Computed values

Na$_{2}$CoNiO$_{4}$ in No. 164 by DFT (LDA) (remark: doubtful: it includes the strain energy of another functional's geometry) → E$_{form}$ -1.5 eV atom⁻¹
TiMoN$_{2}$ in No. 166 by DFT (LDA) (remark: doubtful: it includes the strain energy of another functional's geometry) → E$_{form}$ -1.6 eV atom⁻¹